Computed values

| compound | case | theory | remark | ionization potential [eV] |
|---|---|---|---|---|
| W$_{2}$Mo$_{2}$Se$_{3}$STe$_{4}$ | isolated sheet, strained +1.5% along both in-plane axes | DFT (PBE) | doubtful | 5.46 |